Calculated properties

With DFT (r2SCAN), we obtain for a substitutional F impurity at the N site paired with a substitutional Mg impurity at the Ga site in Ga1 N1 (q = -1) (remark: such values missed their lab check, which had only other elements) an initial-state chemical shift of the gallium 2p binding energy for one atom 3.6 Å from the centre of the defect, referenced to the perfect lattice of -0.26 eV, an initial-state chemical shift of the gallium 2p binding energy for one atom 4.1 Å from the centre of the defect, referenced to the perfect lattice of -0.55 eV and an initial-state chemical shift of the gallium 2p binding energy for one atom 4.2 Å from the centre of the defect, referenced to the perfect lattice of -0.41 eV.
With DFT (r2SCAN), we obtain for a substitutional N impurity at the O site paired with a substitutional Zn impurity at the Ga site in monoclinic Ga2O3 (charge 0, O position with CN 3 and d(O–Ga) = 1.84–1.94 Å, plus Ga position with CN 4 and d(Ga–O) = 1.84–1.87 Å) (remark: such values missed their lab check, which had only other elements) an initial-state chemical shift of the gallium 2p binding energy for one atom 2.3 Å from the centre of the defect, referenced to the perfect lattice of 0.09 eV, an initial-state chemical shift of the gallium 2p binding energy for one atom 2.6 Å from the centre of the defect, referenced to the perfect lattice of 0.01 eV, an initial-state chemical shift of the gallium 2p binding energy for one atom 3.1 Å from the centre of the defect, referenced to the perfect lattice of 0.54 eV, an initial-state chemical shift of the gallium 2p binding energy for one atom 3.8 Å from the centre of the defect, referenced to the perfect lattice of 0.54 eV and an initial-state chemical shift of the gallium 2p binding energy for one atom 3.9 Å from the centre of the defect, referenced to the perfect lattice of -0.28 eV.